Calculated properties

formula; symmetry; case; method; remark; result
solid C9H27ClGe4 (SMILES [CH3][Ge]([CH3])([CH3])[Ge]([Cl])([Ge]([CH3])([CH3])[CH3])[Ge]([CH3])([CH3])[CH3]); -; molecular crystal, space group Pa-3, 8 formula units per primitive cell, hypothetical packing copied from the Si analogue; rev-vdW-DF2; -; "density 1.667 g/cm³; lattice constant 15.433 Å"
cleavage of hydrogen from surface-bound C2H6, with C2H5 and H both staying adsorbed, on tetragonal MoSi2(112) terminated by silicon; -; -; rev-vdW-DF2; this method missed its lab check; "activation barrier from the adsorbed reactant 1.36 eV; energy of the transition state relative to the gas-phase reactant 1.12 eV"
Al(CH3)3Cl* fragmentation step giving Al(CH3)2Cl* + CH3* on an Al3Sc(111) slab with an Al/Sc mixed termination; -; -; harmonic transition-state theory on r2SCAN+rVV10//rev-vdW-DF2; "the same calculation in rev-vdW-DF2 missed its lab check on barriers; an adsorbate has partly split"; "log10 of the forward rate constant in s⁻¹ (200 °C) 6.7; log10 of the forward rate constant in s⁻¹ (300 °C) 7.6; log10 of the forward rate constant in s⁻¹ (400 °C) 8.2"
amorphous InGaZnO4; -; "H atom (neighbours Zn at 1.73 Å (which has 4 O); nearest O at 2.42 and 2.46 Å) with the most spin in its sphere at interstitial H (charge 0; as H on metal; nearest metals Zn at 1.7 Å, Zn at 2.7 Å, Zn at 2.8 Å, Ga at 2.9 Å and Zn at 3.0 Å)"; HSE06 on r2SCAN geometries; "a learned potential made the glass; this form is never the stable one in HSE06"; net s spin on the atom (in its PAW sphere) 0.292 electrons
aqueous reaction HF + H15FSi10 (SMILES F[SiH]1[SiH]2[SiH2][SiH]3[SiH2][SiH]([SiH2]2)[SiH2][SiH]1[SiH2]3) → H16F2Si10 (SMILES F[SiH](F)[SiH]1[SiH2][SiH]2[SiH2][SiH2][SiH2][SiH]([SiH2]2)[SiH2]1); -; 1 mol dm⁻³ in pure water, undissociated forms, no explicit solvent; PBE0-D3(BJ)/SMD//B3LYP-D4; "checked against only a few measurements; the continuum hydrates HF too weakly"; Gibbs energy of reaction at 25 °C -68.1 kJ/mol
H interstitial in amorphous Ga-Zn-O (Ga:Zn = 5:1); -; structure 3, 174 atoms per cell, EF = EC, μ = ½E(H2); r2SCAN meta-GGA; "a learned potential made the glass; not checked against measurements"; "formation energy at the most stable site (charge +1) -0.61 eV; formation energy at the most stable site (charge -1, counting only the hydride at -1) 0.28 eV"
hydroxylated α-Al2O3(0001), with 15.3 bridging OH per nm²; -; "band of the O-H stretch of weakly hydrogen-bonded OH bonded to two Al (the higher in wavenumber of 2 such; one mode per cell) at the reacting site after the step O-H* + SiMe2(NMe2)2 → O-SiMe2(NMe2)* + HNMe2, 1.4 nm² cell"; r2SCAN+rVV10; "such values missed their lab check in r2SCAN+rVV10; the product may have lower forms; rough for a hydrogen-bonded group"; anharmonic wavenumber (Morse estimate) 3704 cm-1
amorphous Ga-Zn mixed oxide with a molar Ga-to-Zn ratio of 1:1; -; "Zn atom (bonded to 4 O; 3.61 Å from the defect) at interstitial H (charge -1; as a hydroxyl; nearest metals Ga at 2.3 Å, Zn at 2.5 Å, Zn at 2.8 Å, Zn at 2.9 Å and Zn at 3.0 Å)"; LAK on r2SCAN geometries; "such values missed their lab check; a learned potential made the glass; metals trap two of the electrons, and in HSE06 such forms are almost never as stable as charge +1; includes a lasting rearrangement of the glass"; quadrupole coupling C_Q of ⁶⁷Zn 16.4 MHz
bulk LaF3 crystal; P-3c1; etch reaction LaF3(s) + HCl(g) → LaF2Cl(g) + HF(g); RPBE//r2SCAN+rVV10; only r2SCAN+rVV10 has a lab check's verdict; overall reaction energy per atom removed 2.44 eV
(101)-oriented α-cristobalite SiO2 with a single-silanol surface concentration of 4.9 × 10¹⁴ cm⁻²; -; "Cl atom (in C2H6ClSi; bonded to Si; accepting 2 H bonds from O) of the adsorbed product of the step O-H* + SiMe3Cl → O-SiMe2Cl* + CH4, coverage 0.61 × 10¹⁴ cm⁻²"; r2SCAN ΔSCF on r2SCAN+rVV10 geometries; "its lab check passed, but had no case like this; the product may have lower forms"; core-level Cl 2p3/2 binding energy (from the vacuum level of the adsorbate-free surface, calibrated to one measured line) 205.89 eV
atomic Ru adsorbed on Ru(0001) precovered with 5.9 CO per nm²; -; surface cell area 1.02 nm²; rev-vdW-DF2; -; "net Bader charge on the adsorbate 0.03 e; work function change on adsorption -0.34 eV; highest harmonic wavenumber of the adsorbate 212 cm-1"
transition state of the gas-phase ligand metathesis of SiH2Cl2 with BH3 yielding SiH3Cl and BH2Cl; -; on the singlet surface; ωB97X-D3(BJ); -; "B-Cl distance (forming bond) 1.94 Å; B-Cl Mayer bond order (forming bond) 0.76"
bare silicon (001) wafer surface, 2×1 reconstructed; -; reaction NH3(g) → NH2* + H* (dissociative adsorption) at neighbouring atoms of two dimers in one row (bare Si and bare Si), 2.36 nm² surface cell; RPBE//r2SCAN+rVV10; "not checked against measurements; the path was followed in a higher electronic state"; reaction energy (from the separated reactants to the product) -1.41 eV
interstitial hydrogen in amorphous Ga2O3; -; 180-atom model no. 6; HSE06 (relaxed in HSE06) + transition-state theory with r2SCAN prefactors; "a learned potential made the glass; the activation energy is too high, to judge by measurements"; "activation energy of the defect's diffusivity (charge +1, 100 to 400 °C) 1.56 eV; log10 of the diffusivity's Arrhenius prefactor in cm²/s (charge +1, 100 to 400 °C) -2.0"
OH-terminated m-HfO2(-111) (terminal OH: 2.3 nm⁻², bridging OH: 2.3 nm⁻²); -; "Br atom (in Br2Hf; bonded to Hf) of the adsorbed product of the step O-H* + O-HfBr3* → (O)2HfBr2* + HBr (earlier: HfBr4 binds at O-H and loses Br as HBr), coverage 0.76 × 10¹⁴ cm⁻²"; PBEsol ΔSCF on r2SCAN+rVV10 geometries; "its lab check passed, but had no case like this; the product may have lower forms"; core-level Br 3d5/2 binding energy (from the vacuum level of the adsorbate-free surface, calibrated to one measured line) 73.90 eV
the gas-phase reaction BBr3(thf) → BBr3 + THF; -; thf: tetrahydrofuran; a collision-limit estimate on ωB97M-V//PBE0-D3(BJ); not checked against measurements; "log10 of an upper bound on the high-pressure rate constant in s⁻¹ (200 °C) 9.6; log10 of an upper bound on the high-pressure rate constant in s⁻¹ (300 °C) 11.2; log10 of an upper bound on the high-pressure rate constant in s⁻¹ (400 °C) 12.3"